DFT results

Within r²SCAN+DMFT at 600 K with a fixed double counting, Mg3MnNi8 (space group R3m) (remark: with mostly assumed scattering) is found to have a paramagnetic PF (DMFT, 600 K) of 0.0 μW/(cm K²) and a paramagnetic DMFT electronic thermal conductivity at 600 K of 26.3 W m⁻¹ K⁻¹.